DFT results

- rhombohedral NaC4 (#166): r2SCAN+rVV10 theoretical density 1.47 g cm⁻³, ΔE vs. competing phases 38 meV per atom, cohesive energy 6.36 eV per atom, N(EF) 0.23 per eV per atom
- orthorhombic Zr2RhIrGeTe (#25): r²SCAN theoretical density 9.35 g cm⁻³, ΔE vs. competing phases 1 meV per atom, cohesive energy 6.00 eV per atom
- cubic LiScIrAs (#216): r²SCAN theoretical density 8.89 g cm⁻³, ΔE vs. competing phases 199 meV per atom, cohesive energy 4.73 eV per atom, N(EF) 0.01 per eV per atom
- monoclinic Cs3Bi2V3O12 (#9): r²SCAN theoretical density 5.35 g cm⁻³, ΔE vs. competing phases -5 meV per atom, cohesive energy 4.99 eV per atom
- cubic CaMg (#221): PBEsol theoretical density 1.77 g cm⁻³, ΔE vs. competing phases 3 meV per atom, N(EF) 0.86 per eV per atom
- tetragonal ReAlGe (#129): r²SCAN theoretical density 11.04 g cm⁻³, ΔE vs. competing phases 32 meV per atom, cohesive energy 5.23 eV per atom
- tetragonal Cd3As2 (#115), treated as non-magnetic: r²SCAN theoretical density 6.27 g cm⁻³, cohesive energy 1.90 eV per atom, N(EF) 0.077 per eV per atom; vs experiment: Cd3As2 (I41/acd): density 6.21 g/cm³ (300 K)
- rhombohedral LiGaAl2GeAs4 (#160): r²SCAN theoretical density 4.06 g cm⁻³, ΔE vs. competing phases 42 meV per atom, cohesive energy 3.47 eV per atom
- orthorhombic CdGa2SnN4 (#31): r²SCAN theoretical density 6.65 g cm⁻³, ΔE vs. competing phases 99 meV per atom, cohesive energy 3.88 eV per atom
- monoclinic LiVS2 (#12): r2SCAN+rVV10 theoretical density 3.26 g cm⁻³, ΔE vs. competing phases -33 meV per atom, cohesive energy 4.56 eV per atom
- LiMg4Cu4Ge4 (P-43m): r2SCAN+rVV10 theoretical density 5.21 g cm⁻³, ΔE vs. competing phases 49 meV per atom, cohesive energy 3.39 eV per atom, N(EF) 0.28 per eV per atom
- rock-salt GeS: r2SCAN+D4 theoretical density 4.49 g cm⁻³, ΔE vs. competing phases 137 meV per atom, N(EF) 0.00 per eV per atom; vs experiment: GeS (amorphous): density 3.31 g/cm³ (red-brown form, specific gravity)
- monoclinic La4IrO7 (#12): r²SCAN theoretical density 7.66 g cm⁻³, ΔE vs. competing phases 60 meV per atom, cohesive energy 6.71 eV per atom, N(EF) 0.17 per eV per atom
- NaCl-type SiTe: r2SCAN+rVV10 theoretical density 5.42 g cm⁻³, ΔE vs. competing phases 333 meV per atom, cohesive energy 3.41 eV per atom, N(EF) 0.21 per eV per atom
- cubic RbTaO3: r²SCAN theoretical density 7.96 g cm⁻³, ΔE vs. competing phases 24 meV per atom, cohesive energy 6.28 eV per atom
- Mg3Ta3W2Au4 (P4/mmm): r²SCAN theoretical density 14.08 g cm⁻³, ΔE vs. competing phases 48 meV per atom, cohesive energy 5.21 eV per atom, N(EF) 0.47 per eV per atom
- cubic BaZrO3 (Pm-3m): r2SCAN+rVV10 theoretical density 6.23 g cm⁻³, ΔE vs. competing phases -54 meV per atom, cohesive energy 7.02 eV per atom; vs experiment: density 6.232 g/cm³ (perovskite type, X-ray cell volume)
- trigonal Ag3Au2In (#164): r²SCAN theoretical density 12.70 g cm⁻³, cohesive energy 3.07 eV per atom, N(EF) 0.28 per eV per atom
- Sn5P12S5 (P21): r2SCAN+rVV10 theoretical density 3.77 g cm⁻³, ΔE vs. competing phases 20 meV per atom, cohesive energy 3.64 eV per atom
- tetragonal TiVFe4Si2 (#123): r²SCAN theoretical density 7.03 g cm⁻³, ΔE vs. competing phases 20 meV per atom, cohesive energy 5.09 eV per atom, N(EF) 0.38 per eV per atom
- rhombohedral NiGe(BO3)2 (#148): r2SCAN+U theoretical density 4.82 g cm⁻³, ΔE vs. competing phases -12 meV per atom
- cubic WFe2Zn (#225): r²SCAN theoretical density 11.57 g cm⁻³, ΔE vs. competing phases 134 meV per atom, cohesive energy 4.57 eV per atom, N(EF) 0.28 per eV per atom
- trigonal SnGeSb2Te2 (#156): r2SCAN+rVV10 theoretical density 6.34 g cm⁻³, cohesive energy 3.11 eV per atom, N(EF) 0.016 per eV per atom
- triclinic SiAsS (#2): r2SCAN+rVV10 theoretical density 3.22 g cm⁻³, ΔE vs. competing phases 67 meV per atom, cohesive energy 4.01 eV per atom
- Ba2TiMoO6 (Fm-3m): r²SCAN theoretical density 6.56 g cm⁻³, ΔE vs. competing phases 5 meV per atom, cohesive energy 6.16 eV per atom, N(EF) 0.25 per eV per atom
- tetragonal SrLaSe2 (#123): r2SCAN+rVV10 theoretical density 5.51 g cm⁻³, ΔE vs. competing phases 38 meV per atom, cohesive energy 5.17 eV per atom, N(EF) 0.36 per eV per atom
- orthorhombic Ta2Cr4Si5 (#72): PBEsol theoretical density 8.48 g cm⁻³, ΔE vs. competing phases -11 meV per atom, N(EF) 0.78 per eV per atom
- monoclinic Y2PaRh2 (#15): PBEsol theoretical density 8.90 g cm⁻³, N(EF) 0.96 per eV per atom
- BeGa2GeN4 (I-42m): r²SCAN theoretical density 5.59 g cm⁻³, ΔE vs. competing phases 33 meV per atom, cohesive energy 4.74 eV per atom
- Tl2MgTe2 (P-3m1): r2SCAN+rVV10 theoretical density 7.18 g cm⁻³, ΔE vs. competing phases 61 meV per atom, cohesive energy 2.86 eV per atom, N(EF) 0.07 per eV per atom
- orthorhombic Cs4GaAlBi4 (#62): r²SCAN theoretical density 5.27 g cm⁻³, ΔE vs. competing phases -1 meV per atom, cohesive energy 2.30 eV per atom
- BiScO4 (Cmmm): r2SCAN+rVV10 theoretical density 6.89 g cm⁻³, ΔE vs. competing phases 20 meV per atom, cohesive energy 5.23 eV per atom